{"formula": "CdPb5Se6", "sg": "C2/m, No. 12", "xc": "DFT-HSE06", "remark": "doubtful: it includes the strain energy of another functional's geometry", "mixing energy relative to PbSe and CdSe in the Fm-3m structure [meV/atom]": -3.272}